| Formula | Case | Functional | Remark | Result |
|---|---|---|---|---|
| amorphous 4:1:1 indium-gallium-zinc oxide | O atom (bonded to 2 In and 1 Ga; 2.10 Å from the defect) at interstitial H (charge -1; as a hydroxyl; nearest metals Zn at 2.4 Å, In at 2.7 Å, In at 3.1 Å, Ga at 3.1 Å and Ga at 3.2 Å) | HSE06 on r2SCAN geometries | such values missed their lab check; a learned potential made the glass; it may ionize in a larger cell; metals trap two of the electrons, and in HSE06 such forms are almost never as stable as charge +1; includes a lasting rearrangement of the glass | nuclear quadrupole coupling constant C_Q of ¹⁷O 3.48 MHz |
| non-crystalline In-Ga oxide of metal composition In:Ga = 3:1 | O atom (bonded to 4 In; 3.31 Å from the defect) at an O vacancy holding two H (charge 0; as two H on metals; the missing O was bonded to 3 In and 1 Ga; nearest metals Ga at 2.1 Å, In at 2.2 Å, In at 2.2 Å, In at 2.3 Å and In at 3.6 Å) | DFT-r2SCAN | such values missed their lab check; a learned potential made the glass | nuclear quadrupole coupling constant C_Q of ¹⁷O 2.60 MHz; electric field gradient asymmetry parameter 0.69 |
| non-crystalline In-Zn oxide of metal composition In:Zn = 1:3 | O atom (bonded to 1 In and 3 Zn; 2.90 Å from the defect) at an O vacancy (charge +2; the missing O was bonded to 1 In and 3 Zn; nearest metals Zn at 2.4 Å, In at 2.4 Å, Zn at 2.5 Å, Zn at 2.7 Å and Zn at 2.9 Å) | DFT-r2SCAN | such values missed their lab check; a learned potential made the glass | nuclear quadrupole coupling constant C_Q of ¹⁷O 3.31 MHz; electric field gradient asymmetry parameter 0.47 |
| non-crystalline In-Zn oxide of metal composition In:Zn = 1:2 | O atom (bonded to 1 In and 3 Zn at 1.94 to 2.35 Å), non-defective cell, melt-quench realization 5 | HSE06 on r2SCAN geometries | such values missed their lab check; a learned potential made the glass | nuclear quadrupole coupling constant C_Q of ¹⁷O -3.34 MHz |
| non-crystalline Ga-Zn oxide of metal composition Ga:Zn = 1:1 | O atom (bonded to 1 Ga and 2 Zn; to 1 Ga and 3 Zn without the defect; 3.33 Å from the defect) at interstitial H (charge -1; as a hydroxyl; nearest metals Zn at 2.5 Å, Ga at 2.6 Å, Ga at 2.6 Å, Zn at 2.7 Å and Zn at 2.9 Å) | DFT-r2SCAN | such values missed their lab check; a learned potential made the glass; metals trap two of the electrons | nuclear quadrupole coupling constant C_Q of ¹⁷O 4.55 MHz; electric field gradient asymmetry parameter 0.13 |
| amorphous In-Ga-Zn oxide (In:Ga:Zn = 1:4:1) | O atom (bonded to 1 In, 2 Ga and 1 Zn at 1.92 to 2.28 Å), defect-free, quenched sample 7 | HSE06 on r2SCAN geometries | such values missed their lab check; a learned potential made the glass; the sign means little, as η is near 1 | nuclear quadrupole coupling constant C_Q of ¹⁷O -2.39 MHz |
| amorphous 5:1:6 indium-gallium-zinc oxide | O atom (bonded to 2 In and 1 Zn; 3.55 Å from the defect) at interstitial H (charge -1; as a hydroxyl; nearest metals Zn at 2.5 Å, Zn at 2.6 Å, Ga at 2.6 Å, Zn at 2.7 Å and Zn at 3.0 Å) | DFT-r2SCAN | such values missed their lab check; a learned potential made the glass; it may ionize in a larger cell; metals trap two of the electrons, and in HSE06 such forms are almost never as stable as charge +1; includes a lasting rearrangement of the glass | nuclear quadrupole coupling constant C_Q of ¹⁷O 4.84 MHz; electric field gradient asymmetry parameter 0.48 |
| amorphous Ga-Zn oxide (Ga:Zn = 5:1) | O atom (bonded to 3 Ga; 3.25 Å from the defect) at interstitial H (charge -1; as a hydroxyl; nearest metals Ga at 2.5 Å, Ga at 2.8 Å, Ga at 2.8 Å, Ga at 2.8 Å and Zn at 3.2 Å) | HSE06 on r2SCAN geometries | such values missed their lab check; a learned potential made the glass; metals trap two of the electrons | nuclear quadrupole coupling constant C_Q of ¹⁷O 6.17 MHz |
| non-crystalline In-Ga oxide of metal composition In:Ga = 1:1 | O atom (bonded to 1 In and 2 Ga at 1.87 to 2.14 Å), non-defective cell, melt-quench realization 7 | DFT-r2SCAN | such values missed their lab check; a learned potential made the glass | nuclear quadrupole coupling constant C_Q of ¹⁷O 3.72 MHz; electric field gradient asymmetry parameter 0.87 |
| amorphous 1:3:6 indium-gallium-zinc oxide | O atom (bonded to 4 Zn; 3.86 Å from the defect) at an O vacancy holding one H (charge -1; as H on metal; the missing O was bonded to 1 Ga and 3 Zn; nearest metals Zn at 1.5 Å, Ga at 1.7 Å, Zn at 2.0 Å, Zn at 2.3 Å and Ga at 3.4 Å) | LAK on r2SCAN geometries | such values missed their lab check; a learned potential made the glass; metals trap two of the electrons, and in HSE06 such forms are almost never as stable as charge +1 | nuclear quadrupole coupling constant C_Q of ¹⁷O 4.08 MHz |
| non-crystalline In-Ga oxide of metal composition In:Ga = 2:1 | O atom (bonded to 2 In and 1 Ga; 3.68 Å from the defect) at an O vacancy holding two H (charge +2; as one H on metal and a hydroxyl; the missing O was bonded to 2 In and 1 Ga; nearest metals Ga at 1.9 Å, In at 2.2 Å, In at 2.2 Å, In at 3.4 Å and In at 3.7 Å) | LAK on r2SCAN geometries | such values missed their lab check; a learned potential made the glass | nuclear quadrupole coupling constant C_Q of ¹⁷O 5.39 MHz |
| non-crystalline In-Zn oxide of metal composition In:Zn = 1:1 | O atom (bonded to 3 In and 1 Zn; 3.57 Å from the defect) at an O vacancy holding one H (charge -1; as H on metal; the missing O was bonded to 1 In and 3 Zn; nearest metals Zn at 2.2 Å, Zn at 2.2 Å, Zn at 2.2 Å, In at 2.3 Å and Zn at 2.7 Å) | LAK on r2SCAN geometries | such values missed their lab check; a learned potential made the glass; it may ionize in a larger cell; metals trap two of the electrons, and in HSE06 such forms are almost never as stable as charge +1 | nuclear quadrupole coupling constant C_Q of ¹⁷O 2.03 MHz |
| non-crystalline In-Zn oxide of metal composition In:Zn = 2:1 | O atom (bonded to 2 In and 2 Zn; 2.64 Å from the defect) at interstitial H (charge -1; as H on metal; nearest metals Zn at 1.8 Å, In at 1.9 Å, Zn at 2.3 Å, Zn at 2.9 Å and In at 3.5 Å) | DFT-r2SCAN | such values missed their lab check; a learned potential made the glass; usually not the lowest form at this charge | nuclear quadrupole coupling constant C_Q of ¹⁷O 1.51 MHz; electric field gradient asymmetry parameter 0.81 |
| amorphous Ga2O3 (a-Ga2O3) | O atom (bonded to 3 Ga at 1.84 to 1.96 Å), non-defective cell, melt-quench realization 5 | HSE06 on r2SCAN geometries | such values missed their lab check; a learned potential made the glass | nuclear quadrupole coupling constant C_Q of ¹⁷O 6.22 MHz |
| amorphous 2:1:3 indium-gallium-zinc oxide | O atom (bonded to 1 In, 1 Ga and 2 Zn; 2.90 Å from the defect) at interstitial H (charge -1; as H on metal; nearest metals Zn at 1.7 Å, In at 1.9 Å, Zn at 2.9 Å, Zn at 3.4 Å and Ga at 3.5 Å) | HSE06 on r2SCAN geometries | such values missed their lab check; a learned potential made the glass; usually not the lowest form at this charge; includes a lasting rearrangement of the glass | nuclear quadrupole coupling constant C_Q of ¹⁷O -2.09 MHz |
| non-crystalline In-Zn oxide of metal composition In:Zn = 5:1 | O atom (bonded to 4 In; 3.04 Å from the defect) at an O vacancy (charge 0; the missing O was bonded to 3 In; nearest metals In at 1.8 Å, In at 1.9 Å, In at 2.4 Å, Zn at 3.0 Å and In at 3.8 Å) | HSE06 on r2SCAN geometries | such values missed their lab check; a learned potential made the glass | nuclear quadrupole coupling constant C_Q of ¹⁷O -2.33 MHz |
| amorphous In-Ga-Zn oxide (In:Ga:Zn = 2:3:1) | O atom (bonded to 3 Ga; 3.44 Å from the defect) at interstitial H (charge +1; as a hydroxyl; nearest metals Ga at 2.5 Å, In at 2.6 Å, Ga at 2.7 Å, In at 2.9 Å and Ga at 2.9 Å) | DFT-r2SCAN | such values missed their lab check; a learned potential made the glass | nuclear quadrupole coupling constant C_Q of ¹⁷O 5.97 MHz; electric field gradient asymmetry parameter 0.08 |
| amorphous Ga-Zn oxide (Ga:Zn = 2:1) | O atom (bonded to 1 Ga and 2 Zn; 3.51 Å from the defect) at interstitial H (charge -1; as a hydroxyl; nearest metals Ga at 2.4 Å, Zn at 2.5 Å, Zn at 3.1 Å, Ga at 3.1 Å and Zn at 3.2 Å) | LAK on r2SCAN geometries | such values missed their lab check; a learned potential made the glass; it may ionize in a larger cell; metals trap two of the electrons | nuclear quadrupole coupling constant C_Q of ¹⁷O -4.29 MHz |
| amorphous In-Ga oxide (In:Ga = 1:2) | O atom (bonded to 2 In and 2 Ga; to 1 In and 2 Ga without the defect; 3.98 Å from the defect) at an O vacancy with two H 3.5 and 4.1 Å away (charge 0; as two H on metals; the missing O was bonded to 1 In and 2 Ga; the metals nearest to the vacant site are Ga at 2.0 Å, In at 2.0 Å, Ga at 2.3 Å, In at 3.0 Å and In at 3.5 Å) | DFT-r2SCAN | such values missed their lab check; a learned potential made the glass | nuclear quadrupole coupling constant C_Q of ¹⁷O 3.19 MHz; electric field gradient asymmetry parameter 0.46 |
| non-crystalline InGaZnO4 formed by cooling at 3 kelvin per picosecond | O atom (bonded to 2 In, 1 Ga and 1 Zn at 1.92 to 2.18 Å), non-defective cell, melt-quench realization 6 | DFT-r2SCAN | such values missed their lab check; a learned potential made the glass | nuclear quadrupole coupling constant C_Q of ¹⁷O 1.79 MHz; electric field gradient asymmetry parameter 0.51 |
| non-crystalline In-Ga oxide of metal composition In:Ga = 1:5 | O atom (bonded to 3 Ga at 1.85 to 1.93 Å), non-defective cell, melt-quench realization 6 | DFT-r2SCAN | such values missed their lab check; a learned potential made the glass | nuclear quadrupole coupling constant C_Q of ¹⁷O 5.48 MHz; electric field gradient asymmetry parameter 0.35 |
| amorphous 3:1:1 indium-gallium-zinc oxide | O atom (bonded to 4 In at 2.12 to 2.36 Å), non-defective cell, melt-quench realization 5 | HSE06 on r2SCAN geometries | such values missed their lab check; a learned potential made the glass | nuclear quadrupole coupling constant C_Q of ¹⁷O 3.44 MHz |
| non-crystalline Ga-Zn oxide of metal composition Ga:Zn = 1:5 | O atom (bonded to 4 Zn; 3.17 Å from the defect) at an O vacancy (charge 0; the missing O was bonded to 1 Ga and 3 Zn; nearest metals Ga at 1.4 Å, Zn at 1.7 Å, Zn at 2.0 Å, Zn at 2.3 Å and Zn at 3.4 Å) | HSE06 on r2SCAN geometries | such values missed their lab check; a learned potential made the glass | nuclear quadrupole coupling constant C_Q of ¹⁷O 2.47 MHz |
| amorphous 10:1:1 indium-gallium-zinc oxide | O atom (bonded to 2 In and 1 Ga; to 3 In and 1 Ga without the defect; 3.10 Å from the defect) at interstitial H (charge -1; as H on metal; nearest metals In at 1.8 Å, In at 2.8 Å, Zn at 2.9 Å, Ga at 3.2 Å and In at 3.2 Å) | HSE06 on r2SCAN geometries | such values missed their lab check; a learned potential made the glass; usually not the lowest form at this charge; includes a lasting rearrangement of the glass | nuclear quadrupole coupling constant C_Q of ¹⁷O 4.04 MHz |